hybrid DFT (HSE06) predicts that Sb incorporated on the In sublattice (Sb_In) in indium phosphide (charge state q = 0) (remark: from a small supercell, whose images affect the defect strongly; the force constants are rough) has a Sb–P bond-stretching force constant (4 nearest P neighbours) of 3.9 eV/Å². DFT (PBEsol) predicts that Sb on Al's site in zinc-blende AlP (F-43m) (neutral) (remark: from a small supercell, whose images affect the defect strongly; the force constants are rough) has a Sb–P bond-stretching force constant (4 nearest P neighbours) of 4.8 eV/Å².